Calculations on Y substituting for V (12-fold site) in V5Se4 (space group I4/m) (1 in 15) with GGA-PBEsol yield a substitutional energy of 1.63 eV. Calculations on Ta substituting for Rh in CsCl-type RhIn (space group Pm-3m) (1 in 16) with LDA (remark: doubtful: it includes the strain energy of another functional's geometry) yield a substitutional energy of 2.29 eV. With PET-OMat-S+D3(BJ) (machine-learned potential), we obtain for Be substituting for Zn (site 2 of 3) in 6H-ZnS (space group P63mc) (1 in 18) a substitutional energy of -0.37 eV. Calculations on La substituting for Hf in 1T-HfSe2 (space group P-3m1) (1 in 9) with HSE06+D3(BJ) (remark: doubtful: it includes the strain energy of another functional's geometry) yield a substitutional energy of 0.66 eV. Calculations on Ge on the Cu site (GeCu) in CuAu-ordered CuInS2 (1 in every 8 substituted) with GGA-PBEsol yield a substitutional energy of 2.12 eV. With rev-vdW-DF2, we obtain for La on the Sc site (LaSc) (next to 8 Mg and 6 Sc) in Ca1 Mg5 Sc4 (space group P4/mmm) (1 in every 16 substituted) (remark: doubtful: it includes the strain energy of another functional's geometry) a substitutional energy of 0.00 eV. With r²SCAN, we obtain for Sc substituting for Ti in TiV5W2 (space group I4/mmm) (1 in 4) a substitutional energy of 1.13 eV. With HSE06, we obtain for Zn on the Bi site (ZnBi) in eulytite (Bi4Si3O12) (1 in every 8 substituted) (remark: doubtful: it includes the strain energy of another functional's geometry) a substitutional energy of 2.59 eV. Calculations on Bi on the S site (BiS) in Fe3 O3 S2 Sr2 (space group Pbam) (1 in every 8 substituted) with LDA (remark: doubtful: it includes the strain energy of another functional's geometry) yield a substitutional energy of 3.59 eV. Calculations on Au substituting for Hg in RbHgSbSe3 (space group P21/c) (1 in 4) with GGA-PBEsol yield a substitutional energy of 1.10 eV. Calculations on Bi substituting for Te in CsLaTe2 (space group R-3m) (1 in 14) with GGA-PBEsol yield a substitutional energy of 2.61 eV. With r²SCAN, we obtain for Zn on the In site (ZnIn) in In1 Pt1 Rh2 (space group P4/mmm) (1 in every 8 substituted) a substitutional energy of 0.35 eV. With LDA, we obtain for Ca substituting for Hg in zinc-blende HgSe (space group F-43m) (1 in 16) a substitutional energy of -2.91 eV. Calculations on Pd on the Pt site (PdPt) (12-fold site) in Pt5 Sn2 (space group P4/mmm) (1 in every 20 substituted) with HSE06 yield a substitutional energy of -0.32 eV. Calculations on C on the N site (C_N) in Ga2 N1 V3 (space group P4_132) (1 in every 4 substituted) with GGA-PBEsol yield a substitutional energy of 1.42 eV. With HSE06, we obtain for Pt substituting for Pd (next to 2 Pd, 6 Ru and 4 Ta) in Ta2Ru3Pd3 (space group Pmmm) (1 in 12) a substitutional energy of -0.81 eV.